DFT results

h-BN-like Ga$_{0.75}$Sc$_{0.25}$N with 33.3% Al substitution on the cation sublattice, layers constrained to be planar, relaxed lattice parameters and positions (zero stress), one Ga$_{20}$Al$_{16}$Sc$_{12}$N$_{48}$ SQS, no configurational averaging by r2SCAN+rVV10 → effective coordination number of N 4.3, mean bond length of N 2.010 Å
layered hexagonal (held flat) GaN with Zn on 33.3% of the cation sites and Nb on 16.7% of the cation sites, stress-free, one quasi-random Ga24Zn16Nb8N48 cell by r2SCAN+rVV10 → effective coordination number of N 3.8, mean bond length of N 1.989 Å
zinc blende Al0.83Sc0.17N with Gd on 4.17% of the cation sites, stress-free, one quasi-random Al38Sc8Gd2N48 cell by r2SCAN+rVV10 → effective coordination number of N 3.8, mean bond length of N 1.929 Å
(Mg, Zr)-codoped w-AlN with Mg on 8.33% and Zr on 8.33% of cation sites, relaxed lattice parameters and positions (zero stress), one Al$_{40}$Mg$_4$Zr$_4$N$_{48}$ SQS, no configurational averaging by r2SCAN+rVV10 → effective coordination number of N 3.9, mean bond length of N 1.915 Å
(Ca, Ge) co-doped layered hexagonal GaN with 16.7% Ca and 16.7% Ge on the cation sites, layers held flat, relaxed lattice parameters and positions (zero stress), one Ga$_{32}$Ca$_8$Ge$_8$N$_{48}$ SQS, no configurational averaging by r2SCAN+rVV10 → effective coordination number of N 3.6, mean bond length of N 1.983 Å
wurtzite Al$_{0.67}$Sc$_{0.33}$N containing 16.7 at.% yttrium relative to total cations, (0001) film, ε$_{xx}$ = ε$_{yy}$ = +2%, single SQS cell (Al$_{24}$Sc$_{16}$Y$_8$N$_{48}$) by r2SCAN+rVV10 → effective coordination number of N 3.7, mean bond length of N 2.014 Å
(Zn, Ti)-codoped w-GaN with Zn on 16.7% and Ti on 16.7% of cation sites, relaxed lattice parameters and positions (zero stress), one Ga$_{32}$Zn$_8$Ti$_8$N$_{48}$ SQS, no configurational averaging by r2SCAN+rVV10 → effective coordination number of N 3.9, mean bond length of N 1.952 Å
(Mg, Ta) co-doped layered hexagonal AlN with 16.7% Mg and 8.33% Ta on the cation sites, layers held flat, Al$_{36}$Mg$_8$Ta$_4$N$_{48}$ SQS supercell, one configuration, coherent with wurtzite (0001) at +2% biaxial strain by r2SCAN+rVV10 → effective coordination number of N 4.1, mean bond length of N 1.913 Å
(Zn, Hf)-codoped w-AlN with Zn on 8.33% and Hf on 8.33% of cation sites, (0001) film, ε$_{xx}$ = ε$_{yy}$ = +1%, single SQS cell (Al$_{40}$Zn$_4$Hf$_4$N$_{48}$) by r2SCAN+rVV10 → effective coordination number of N 3.9, mean bond length of N 1.920 Å
(Sr, Zr)-codoped w-GaN with Sr on 12.5% and Zr on 12.5% of cation sites, relaxed lattice parameters and positions (zero stress), one Ga$_{36}$Sr$_6$Zr$_6$N$_{48}$ SQS, no configurational averaging by r2SCAN+rVV10 → effective coordination number of N 3.5, mean bond length of N 1.981 Å
(Mg, Si)-codoped w-AlN with Mg on 16.7% and Si on 16.7% of cation sites, (0001) film, ε$_{xx}$ = ε$_{yy}$ = -1%, single SQS cell (Al$_{32}$Mg$_8$Si$_8$N$_{48}$) by r2SCAN+rVV10 → effective coordination number of N 3.7, mean bond length of N 1.862 Å
zb-GaN:Mg,Zr with Mg on 8.33% and Zr on 8.33% of cation sites, relaxed lattice parameters and positions (zero stress), one Ga$_{40}$Mg$_4$Zr$_4$N$_{48}$ SQS, no configurational averaging by r2SCAN+rVV10 → effective coordination number of N 4.0, mean bond length of N 1.966 Å
wurtzite Al$_{0.67}$Sc$_{0.33}$N containing 16.7 at.% lanthanum relative to total cations, (0001) film, ε$_{xx}$ = ε$_{yy}$ = -1%, single SQS cell (Al$_{24}$Sc$_{16}$La$_8$N$_{48}$) by r2SCAN+rVV10 → effective coordination number of N 3.4, mean bond length of N 1.984 Å
wurtzite AlN with Ca on 8.33% of the cation sites and Ti on 8.33% of the cation sites, stress-free, one quasi-random Al40Ca4Ti4N48 cell by r2SCAN+rVV10 → effective coordination number of N 3.7, mean bond length of N 1.905 Å
sphalerite-type Al$_{0.83}$Sc$_{0.17}$N with Y occupying 12.5% of the cation sublattice, relaxed lattice parameters and positions (zero stress), one Al$_{34}$Sc$_8$Y$_6$N$_{48}$ SQS, no configurational averaging by r2SCAN+rVV10 → effective coordination number of N 3.7, mean bond length of N 1.950 Å
Ta/N co-substituted tetragonal ZrO$_2$ of space group P42/nmc, with Ta on 3.12% of cation sites and N on 1.56% of anion sites, relaxed lattice parameters and positions (zero stress), one Zr$_{31}$TaO$_{63}$N SQS, no configurational averaging by r2SCAN+rVV10 → effective coordination number of N 2.8, mean bond length of N 2.053 Å